DFT results

Task: estimate the GGA-PBEsol result for AuCu3-type In$_{3}$Sc.
Answer: formation energy -0.37 eV per atom